| formula | space group | method | remark | result |
|---|---|---|---|---|
| Cd3HgS2Se2 | P3m1, No. 156 | r2SCAN | - | hole mass (harmonic mean over directions) 0.203 m_e |
| Y6Al5InO18 | Cm, No. 8 | PBEsol | doubtful | hole mass (harmonic mean over directions) 1.758 m_e |
| CsRb4I5 | Immm, No. 71 | PBEsol | - | hole mass (harmonic mean over directions) 1.080 m_e; shear modulus (Hill average) 5.07 GPa; Young's modulus (Hill average) 13.14 GPa; Poisson's ratio (Hill average) 0.297; longitudinal speed of sound in a polycrystal 2.181 km/s; transverse speed of sound in a polycrystal 1.173 km/s |
| KRb3Tl2I6 | C2, No. 5 | r2SCAN | doubtful | hole mass (harmonic mean over directions) 1.095 m_e |
| KNaAsH | P3m1, No. 156 | AK13 | - | hole mass (harmonic mean over directions) 1.570 m_e |
| Sr2Al2Si2P5N | P1, No. 1 | r2SCAN | doubtful | hole mass (harmonic mean over directions) 0.602 m_e |
| MgZn3Se2Te2 | C2 | r2SCAN | - | hole mass (harmonic mean over directions) 0.360 m_e; highest zone-centre vibration of the computed cell 290.7 cm⁻¹; energy of mixing from Zn2SeTe and Mg2SeTe in the I-42d structure 10.83 meV/atom |
| In4AlP3As2 | R3m, No. 160 | PBEsol | - | hole mass (harmonic mean over directions) 0.087 m_e; shear modulus (Hill average) 31.52 GPa; Young's modulus (Hill average) 81.41 GPa; elastic constant C11 113.2 GPa; elastic constant C12 43.78 GPa |
| Ba4Sr2ZrO8 | I4/mmm, No. 139 | r²SCAN+D3(BJ) | doubtful | hole mass (harmonic mean over directions) 0.929 m_e |
| Na3BaCa2P2Sb | Amm2, No. 38 | r²SCAN+D4 | - | hole mass (harmonic mean over directions) 0.452 m_e; highest zone-centre vibration of the computed cell 246.1 cm⁻¹; energy of mixing from Na3Ba3P2Sb and Na3Ca3P2Sb in the P-62m structure 12.11 meV/atom |
| AuScS2 | R-3m | SG4 | - | hole mass (harmonic mean over directions) 0.385 m_e; shear modulus (Hill average) 16.04 GPa; Young's modulus (Hill average) 44.70 GPa; elastic constant C11 77.04 GPa; elastic constant C12 34.84 GPa |
| Na2YScSe4 | P2/m, No. 10 | LDA | - | hole mass (harmonic mean over directions) 0.369 m_e |
| LuBiO4 | C2/c, No. 15 | r2SCAN | - | hole mass (harmonic mean over directions) 2.967 m_e |
| SrV2PdS8 | P-3, No. 147 | r²SCAN+D3(BJ) | - | hole mass (harmonic mean over directions) 1.003 m_e |
| RbLi2InBr6 | R-3 | r²SCAN+D3(BJ)-ATM | - | hole mass (harmonic mean over directions) 1.292 m_e; highest zone-centre vibration of the computed cell 278.8 cm⁻¹ |
| Na2TlPS4 | I-42m | r2SCAN | doubtful | hole mass (harmonic mean over directions) 0.777 m_e |